Computed values

Q: What does PET-MAD-S 1.6+D3(BJ) (machine-learned potential) give for SrMgZn2H7F (Amm2)?
A: The mean atomic volume is 10.8 Å3/atom.

Task: estimate the DFT (r2SCAN) result for Ta3WN4 (P-6m2).
Answer: mean atomic volume 10.6 Å3/atom

Q: What does DFT (PBEsol) give for CoRuF6 (R-3) (at 3 GPa)?
A: The mean atomic volume is 11.5 Å3/atom.

Q: What does DFT (LDA) give for BaCaAsBr (R-3m)?
A: The mean atomic volume is 32.0 Å3/atom.